{"compound": "Ru(0001) (bare) versus SiOCH, represented by methylated amorphous SiO₂ with 2.8 Si–CH₃ and 1.4 OH per nm²", "system": "initial uptake of bis(ethylcyclopentadienyl)ruthenium after the inhibitor C6H6 (100 Pa; a full layer wherever it stays), 10 Pa precursor partial pressure", "method": "transition-state theory on rev-vdW-DF2//r²SCAN+rVV10 (no better than guessing on published processes)", "remark": "this method missed its lab check on sticking probabilities; first steps on ideal surfaces, not a film's selectivity; one patch of a glass that a learned potential made; the limits are for a further step that takes 1 s or no time; the slab may have a lower form; this approach missed its lab check on selectivity; uptake on Ru(0001) is rough; uptake on SiOCH may be too high", "lower limit of log10 r_uptake(Ru(0001)) − log10 r_uptake(SiOCH) at 150 °C": 3.0, "upper bound for the uptake rate on Ru(0001) relative to that on SiOCH, as log10, at 150 °C": 6.0}